alpha-alumina [R-3c, #167], pair made of Al-site Ge and an Al vacancy defect, charge -1, spin 1/2, about C1 symmetry, nucleus: O with 4 Al at 1.87 to 2.02 Å, 2.5 Å from the atom with the most spin
functional: HSE
l = 1 component of the spin population in the atom's PAW sphere: 0.091 electrons

ferroelectric orthorhombic hafnium oxide, O-site C, charge +1, spin 1/2, on the O site with 4 Hf at a mean 2.18 Å, about C1 symmetry, nucleus: O with 1 C at 1.44 Å and 4 Hf at 2.13 to 2.74 Å, 1.44 Å from the atom with the most spin
functional: HSE
remark: the electron may be partly the host's own
l = 1 component of the spin population in the atom's PAW sphere: 0.075 electrons

alpha-quartz silica, pair made of an O vacancy defect and an O vacancy defect, charge +1, spin 1/2, about C1 symmetry, nucleus: O with 2 Si at 1.61 to 1.64 Å, 1.64 Å from the atom with the most spin, the lower in isotropic coupling's size of 2 such
functional: HSE
remark: this charge is never the stable one
l = 1 component of the spin population in the atom's PAW sphere: 0.047 electrons

Si2N2O [Cmc21], N on O's site next to interstitial H, charge -1, spin 1/2, about Cs symmetry, nucleus: O with 2 Si at 1.62 Å, 3.44 Å from the atom with the most spin
functional: HSE
remark: this charge is never the stable one
l = 1 component of the spin population in the atom's PAW sphere: 0.016 electrons

β-silicon nitride, Si-site As, charge -2, spin 1/2, about C1 symmetry, nucleus: N with 3 Si at 1.72 to 1.75 Å, 3.06 Å from the atom with the most spin
functional: HSE
remark: this charge is never the stable one
l = 1 component of the spin population in the atom's PAW sphere: 0.021 electrons

InGaZnO4 [P2/m], Li on Zn's site next to N on O's site, Ga and Zn ordered in rows, charge +3, spin 1/2, on the O site with 2 Ga and 2 Zn at a mean 1.99 Å, about C1 symmetry, nucleus: O with 1 N at 1.38 Å and 2 Ga at 2.00 to 2.11 Å, 1.38 Å from the atom with the most spin
functional: HSE
l = 1 component of the spin population in the atom's PAW sphere: 0.075 electrons